Simulation summary

Q: What does r²SCAN on HSE06 geometries give for a silver-for-silicon substitution (Ag_Si) in β-silicon nitride (charge state -1, S = 1, approximately Cs symmetry)?
A: The net spin magnetization summed over all Ag sites is 0.61 electrons, the net spin magnetization summed over all N sites is 1.34 electrons and the net spin magnetization summed over all Si sites is 0.06 electrons.